Computed values

Formula	Symmetry	Method	Mean density of states in a window of roughly ±0.2 eV centred on E_F [states/eV per atom]	Fermi-surface average of v_F [10⁵ m/s]
CSi3	P3m1	PBEsol	0.250	5.555